Calculations on C<sub>18</sub>H<sub>10</sub>Br<sub>2</sub>Cl<sub>4</sub>N<sub>2</sub> in P2<sub>1</sub>/c, no. 14 with r²SCAN+rVV10 yield a shortest H–N distance of 1.01 angstrom, a shortest C–H distance of 1.08 angstrom, a nearest-neighbour spacing d(C–C) of 1.38 angstrom, a shortest C–N distance of 1.39 angstrom, a shortest C–Cl distance of 1.72 angstrom and a shortest C–Br distance of 1.91 angstrom.

With r2SCAN meta-GGA, we obtain for CaIr<sub>2</sub>Al<sub>9</sub> in P6/mmm, no. 191 a shortest Ir–Al distance of 2.34 angstrom and a shortest Ca–Al distance of 3.54 angstrom.

Calculations on Rb<sub>2</sub>KAlP<sub>2</sub> in Ibam, no. 72 with r²SCAN+rVV10 yield a shortest Al–P distance of 2.45 angstrom, a shortest K–P distance of 3.18 angstrom and a shortest Rb–P distance of 3.33 angstrom.

Calculations on Sr<sub>2</sub>MnPt<sub>7</sub>P<sub>3</sub> in I-4m2, no. 119 with r2SCAN meta-GGA yield a shortest Pt–P distance of 2.35 angstrom, a shortest Mn–Pt distance of 2.80 angstrom, a nearest-neighbour spacing d(Pt–Pt) of 2.80 angstrom and a shortest Sr–P distance of 3.08 angstrom.

Calculations on RbNb<sub>3</sub>O<sub>6</sub>(TeO<sub>3</sub>)<sub>2</sub> in Pbcm, no. 57 with r2SCAN meta-GGA yield a shortest Nb–O distance of 1.80 angstrom, a shortest Te–O distance of 1.87 angstrom and a shortest Rb–O distance of 2.97 angstrom.

Calculations on Ag<sub>5</sub>AuF<sub>8</sub> in I-4, no. 82 with r2SCAN meta-GGA yield a shortest Au–F distance of 1.96 angstrom and a shortest Ag–F distance of 2.31 angstrom.

Calculations on AsSe in Pmma with r²SCAN+rVV10 yield a shortest As–Se distance of 2.41 angstrom.

Calculations on CaAu<sub>8</sub>Al<sub>2</sub> in C2/m, no. 12 with r2SCAN meta-GGA yield a shortest Au–Al distance of 2.64 angstrom and a shortest Ca–Au distance of 3.09 angstrom.

Calculations on RhPd3Zn4 in Pmmm with r2SCAN meta-GGA yield a shortest Rh–Zn distance of 2.58 angstrom and a shortest Pd–Zn distance of 2.60 angstrom.

With r2SCAN meta-GGA, we obtain for lead iodate in P2<sub>1</sub>/c, no. 14 a shortest I–O distance of 1.80 angstrom and a shortest Pb–O distance of 2.47 angstrom.

Calculations on SrAgSn in Imm2, no. 44 with r2SCAN meta-GGA yield a shortest Ag–Sn distance of 2.86 angstrom, a shortest Sr–Ag distance of 3.37 angstrom and a shortest Sr–Sn distance of 3.38 angstrom.

Calculations on Zr<sub>3</sub>Cu<sub>4</sub>Zn<sub>4</sub> in C2/m, no. 12 with r2SCAN meta-GGA yield a nearest-neighbour spacing d(Cu–Cu) of 2.40 angstrom, a shortest Cu–Zn distance of 2.43 angstrom, a shortest Zr–Cu distance of 2.73 angstrom and a shortest Zr–Zn distance of 2.86 angstrom.

Calculations on Ir<sub>2</sub>CuZn<sub>8</sub> in Immm, no. 71 with r2SCAN meta-GGA yield a shortest Cu–Zn distance of 2.51 angstrom, a nearest-neighbour spacing d(Zn–Zn) of 2.51 angstrom and a shortest Ir–Zn distance of 2.55 angstrom.

Calculations on GdInSe<sub>2</sub> in R-3m, no. 166 with r²SCAN+rVV10 yield a shortest Gd–Se distance of 2.89 angstrom and a shortest In–Se distance of 3.26 angstrom.

Calculations on LiBa<sub>2</sub>CuP<sub>2</sub> in P-6m2, no. 187 with r2SCAN meta-GGA yield a shortest Cu–P distance of 2.50 angstrom, a shortest Li–P distance of 2.50 angstrom and a shortest Ba–Cu distance of 3.36 angstrom.

With r2SCAN meta-GGA, we obtain for GeSiON<sub>2</sub> in P2<sub>1</sub>, no. 4 a shortest Si–O distance of 1.62 angstrom, a shortest Si–N distance of 1.72 angstrom and a shortest Ge–O distance of 1.76 angstrom.